Computed values

| compound | system | theory | remark | stable charge with the Fermi level at the VBM of 4H-SiC [e] | stable charge with the Fermi level at the CBM of 4H-SiC [e] |
|---|---|---|---|---|---|
| C_Si + H near the SiO₂/4H-SiC interface on the (11-20) face | 2.3 Å from interface 1, 4H-SiC side | TASK | one site in one model; shallow levels aren't counted; its depth differs with its charge | 1 | -1 |